Simulation summary

Formula, Symmetry, System, Theory, Theoretical E_gap [eV], experimental value
AlSe3Si, "P-31m, no. 162", -, HSE06, 2.52, -
AlLiS4Zn2, "Pmn21, no. 31", -, G0W0 with spin-orbit coupling, 4.75, -
Ir6PY2, "R-3m, no. 166", -, r²SCAN, 0.00, -
Li3Nb3S4Se2, "P-62m, no. 189", -, HSEsol, 0.85, -
NaNiFeO4, Pm, -, r²SCAN, 0.00, -
BeLi2O8P2Sr, "P-1, no. 2", no spin, r²SCAN, 6.92, -
Ba2BiCoO6, "P42/mnm, no. 136", -, r2SCAN+U, 0.42, -
BrCaI, "F-43m, no. 216", -, HSE06, 5.00, -
AgCu3ZrTe4, P-43m, -, HSE06, 2.22, -
Cl4La2O2Zn, "P-4m2, no. 115", -, r²SCAN, 3.51, -
CuLiSe, "I4/mmm, no. 139", -, r2SCANh, 2.70, -
PbPtS, "P213, no. 198", -, HSE06+D3, 0.52, -
HgNiS2, C2/m, -, HSE06, 1.75, -
Cu3Li3O8V2, "P1, no. 1", -, DD-r2SCANH with spin-orbit coupling, 2.54, -
BaSrCaBr6, P312, -, optB88-vdW, 4.47, -
chalcopyrite Ga2AsP, I-42d, -, r2SCANh, 2.18, "GaP0.5As0.5 (alloy, F-43m): band gap = 2.05 eV"